Calculated properties

crystal & system & functional & remark & avg. reaction energy, zero to current coverage [eV] & interval-averaged reaction energy (coverage from 3.0/nm² to the current coverage) [eV] \\
\hline
clean GaAs(110) surface after uptake of 4.4 Br atoms/nm² & reaction 1/2 Br2(g) → Br(surface), 1.35 nm² cell & rev-vdW-DF2//r2SCAN+rVV10 & r2SCAN+rVV10 missed its lab check on metals; a rebuilt layer, which a real surface needn't reach & -1.51 & -1.37 \\